Computed values

crystal  symmetry  system  theory  remark  engineering shear strain γ at the ideal shear strength [%]
molybdenum phosphide  P-6m2  WC-type crystal, [1-100] shear loading on (0001), cell otherwise free to relax  r²SCAN  not checked against measurements  17.5
ruthenium metal  Fm-3m  sheared along [11-2] on (111), cell otherwise free to relax  RPBE  not checked against measurements; in r2SCAN an instability sets in before the peak  21
tin(IV) sulfide  P-3m1  1T phase, slip plane (0001), shear direction [1-100], remaining stresses relaxed to zero  r2SCAN+rVV10  not checked against measurements; the indices depend on the axes' setting, which may be turned 180° about c from the usual one  8.0
quicklime  Fm-3m  sheared along [11-2] on (111), cell otherwise free to relax  PBEsol  not checked against measurements; in r2SCAN an instability sets in before the peak  42
scandium mononitride  Fm-3m  sheared along [11-2] on (111), cell otherwise free to relax  RPBE  not checked against measurements; in r2SCAN an instability sets in before the peak  42
ruthenium monosilicide  Pm-3m  sheared along [001] on (110), cell otherwise free to relax  PBEsol  not checked against measurements; in r2SCAN an instability sets in before the peak  28
titanium disilicide  Cmcm  C49 (a < c < b), (001)/[100] shear system, other stresses relaxed  RPBE  not checked against measurements; in r2SCAN an instability sets in before the peak  21
pentamolybdenum trisilicide  I4/mcm  W5Si3-type crystal, [1-11] shear loading on (110), cell otherwise free to relax  RPBE  not checked against measurements  23.4
ruthenium(IV) oxide  P4_2/mnm  rutile-type structure, shear on (001) along [010], other stresses relaxed  RPBE  not checked against measurements  36
TaSi2  P6222  C40 structure, in shear on (0001) along [01-10], other stresses relaxed  PBEsol  not checked against measurements  18.7
Ni3Al  Pm-3m  L12 structure, in shear on (111) along [11-2], other stresses relaxed  PBEsol  not checked against measurements; in PBEsol an instability sets in before the peak  17.5
CeO2  Fm-3m  fluorite-type structure, in shear on (001) along [100], other stresses relaxed  r²SCAN  not checked against measurements; in r2SCAN an instability sets in before the peak  42